r2SCAN+rVV10 gives PdZn3N in Pm-3m an electronic density of states near the Fermi level (within about 0.2 eV) of 0.351 states/eV per atom. optB88-vdW predicts that SnNi in Cmcm, no. 63 has an electronic density of states near the Fermi level (within about 0.2 eV) of 0.474 states/eV per atom and a mean Fermi speed of 6.392 10⁵ m/s. HISS predicts that PtNi2Ga in P4/mmm (remark: doubtful: it relaxed to a cell whose proportions differ from the given one's by over 8%) has an electronic density of states near the Fermi level (within about 0.2 eV) of 0.298 states/eV per atom, a spin polarisation near the Fermi level of -26.24 % and a maximum local spin moment of 0.856 μB. rSCAN predicts that SnRe3Ge2 in P6/mmm, no. 191 (using the Mn3SnGe2 cell parameters) has an electronic density of states near the Fermi level (within about 0.2 eV) of 0.678 states/eV per atom. LAK predicts that AlCu2La in R-3m, no. 166 has an electronic density of states near the Fermi level (within about 0.2 eV) of 0.633 states/eV per atom and a mean Fermi speed of 4.294 10⁵ m/s. TPSS gives RuIrO4 in Cmmm an electronic density of states near the Fermi level (within about 0.2 eV) of 0.449 states/eV per atom. HSE06 hybrid DFT predicts that NiNb in P4/mmm, no. 123 has an electronic density of states near the Fermi level (within about 0.2 eV) of 0.670 states/eV per atom and a mean Fermi speed of 5.752 10⁵ m/s. DFT-LDA predicts that InCuTiZr in P4mm, no. 99 has an electronic density of states near the Fermi level (within about 0.2 eV) of 0.870 states/eV per atom. DFT-LDA predicts that CuTa in Cmcm, no. 63 has an electronic density of states near the Fermi level (within about 0.2 eV) of 0.640 states/eV per atom and a mean Fermi speed of 4.303 10⁵ m/s. r2SCAN+SOC gives AgLaZnCa in P4mm, no. 99 an electronic density of states near the Fermi level (within about 0.2 eV) of 0.781 states/eV per atom. optB88-vdW gives ordered Ge0.5Si3.5C in R3m, no. 160 (-2% equibiaxial strain in (0001)) an electronic density of states near the Fermi level (within about 0.2 eV) of 0.142 states/eV per atom. rVV10 gives Hf3S4Te2 in C2/m (+1% biaxial strain in the (100) plane) an electronic density of states near the Fermi level (within about 0.2 eV) of 0.146 states/eV per atom, an E_strain of 0.763 meV atom⁻¹ and a mean in-plane stress σ∥ (positive = tensile) of 0.512 GPa. r2SCAN meta-GGA gives Ti4W3Ta2 in P-3m1, no. 164 (remark: doubtful) an electronic density of states near the Fermi level (within about 0.2 eV) of 1.543 states/eV per atom. mBEEF predicts that CTi2 in P-3m1, no. 164 has an electronic density of states near the Fermi level (within about 0.2 eV) of 0.711 states/eV per atom and a mean Fermi speed of 2.705 10⁵ m/s. HSE12 gives Rh2YB2C in I4/mmm, no. 139 an electronic density of states near the Fermi level (within about 0.2 eV) of 0.198 states/eV per atom. r2SCAN meta-GGA predicts that ordered MgIn0.75Ga0.25 in P4/mmm, no. 123 has an electronic density of states near the Fermi level (within about 0.2 eV) of 0.340 states/eV per atom. vdW-DF-cx predicts that ordered RhCd0.5Hg1.5 in Cmmm, no. 65 (+3% [010] uniaxial strain) has an electronic density of states near the Fermi level (within about 0.2 eV) of 0.406 states/eV per atom. HSE06 hybrid DFT predicts that GaHf2C in R-3m, no. 166 has an electronic density of states near the Fermi level (within about 0.2 eV) of 0.231 states/eV per atom and a mean Fermi speed of 7.246 10⁵ m/s. LDA+SOC gives V6CuAu in Pm-3 (remark: doubtful) an electronic density of states near the Fermi level (within about 0.2 eV) of 1.772 states/eV per atom. HSE06 hybrid DFT gives Pt5InAl4 in P4/mmm (on the lattice of Rh5InAl4) an electronic density of states near the Fermi level (within about 0.2 eV) of 0.254 states/eV per atom. r2SCAN meta-GGA predicts that RhZr2Ge in P21/m, no. 11 has an electronic density of states near the Fermi level (within about 0.2 eV) of 0.800 states/eV per atom. N12-SX predicts that LaCoAl5 in P4/mmm has an electronic density of states near the Fermi level (within about 0.2 eV) of 0.210 states/eV per atom. GGA-PBEsol gives PdPtGe in P4/nmm (on the lattice of PdNiGe) an electronic density of states near the Fermi level (within about 0.2 eV) of 0.137 states/eV per atom, an isotropically averaged Drude plasma energy of 3.726 eV, an in-plane Drude plasma frequency of 3.990 eV, a ħω_p,c of 3.131 eV, a direction-averaged resistivity scaling figure of merit (ρ0λ) of 25.20 10⁻¹⁶ Ω m² and a basal-plane resistivity scaling figure of merit (ρ0λ) of 20.74 10⁻¹⁶ Ω m². HSE12s gives AlAu in P-6m2, no. 187 an electronic density of states near the Fermi level (within about 0.2 eV) of 0.246 states/eV per atom and a mean Fermi speed of 13.29 10⁵ m/s. AM05 gives MnLiSb in P4/nmm, no. 129 (remark: not the ground state) an electronic density of states near the Fermi level (within about 0.2 eV) of 0.717 states/eV per atom, a spin polarisation near the Fermi level of -28.96 % and a maximum local spin moment of 3.606 μB. DFT-LDA gives In3BP4 in P-4m2, no. 115 (using the Ga3BP4 cell parameters) an electronic density of states near the Fermi level (within about 0.2 eV) of 0.087 states/eV per atom. r2SCAN+SOC predicts that CoMo4P in I422, no. 97 has an electronic density of states near the Fermi level (within about 0.2 eV) of 0.882 states/eV per atom. vdW-DF-cx predicts that Zn2Ag3La in P6/mmm, no. 191 has an electronic density of states near the Fermi level (within about 0.2 eV) of 0.566 states/eV per atom. HSE06 hybrid DFT predicts that CrC in Cmcm, no. 63 (using the CrB cell parameters) has an electronic density of states near the Fermi level (within about 0.2 eV) of 0.379 states/eV per atom and a mean Fermi speed of 4.485 10⁵ m/s. MS1 predicts that Pt3SSe2Te3 in P3m1 (+1% uniaxial strain along [1-100]) has an electronic density of states near the Fermi level (within about 0.2 eV) of 0.301 states/eV per atom. r2SCAN meta-GGA predicts that NbAuAl2 in P4/mmm has an electronic density of states near the Fermi level (within about 0.2 eV) of 0.339 states/eV per atom, a mean Fermi speed of 5.004 10⁵ m/s, an isotropically averaged Drude plasma energy of 4.747 eV, an in-plane Drude plasma frequency of 4.388 eV, a ħω_p,c of 5.393 eV and a direction-averaged resistivity scaling figure of merit (ρ0λ) of 15.41 10⁻¹⁶ Ω m². r2SCAN meta-GGA predicts that In7Al in P-6m2 has an electronic density of states near the Fermi level (within about 0.2 eV) of 0.435 states/eV per atom.